Computed values

r2SCAN meta-GGA run on Ba-Ag-Zn compound BaAgZn3 in Fmm2, No. 42 finished: average atomic basin volume of barium from Bader analysis = 26.9 Å³, average atomic basin volume of silver from Bader analysis = 25.8 Å³, average atomic basin volume of zinc from Bader analysis = 20.0 Å³
r2SCAN meta-GGA run on lithium strontium nickel nitride (Li3Sr3Ni4N4) in Immm, No. 71 finished: average atomic basin volume of lithium from Bader analysis = 3.8 Å³, average atomic basin volume of strontium from Bader analysis = 20.0 Å³, average atomic basin volume of nickel from Bader analysis = 23.7 Å³, average atomic basin volume of nitrogen from Bader analysis = 16.9 Å³
r2SCAN meta-GGA run on GaSnSbO6 in P-31c finished: average atomic basin volume of gallium from Bader analysis = 6.8 Å³, average atomic basin volume of tin from Bader analysis = 10.1 Å³, average atomic basin volume of antimony from Bader analysis = 8.7 Å³, average atomic basin volume of oxygen from Bader analysis = 12.3 Å³
r2SCAN meta-GGA run on W2MoMnB4 in Pmm2 finished: average atomic basin volume of tungsten from Bader analysis = 13.0 Å³, average atomic basin volume of molybdenum from Bader analysis = 12.2 Å³, average atomic basin volume of manganese from Bader analysis = 9.1 Å³, average atomic basin volume of boron from Bader analysis = 8.0 Å³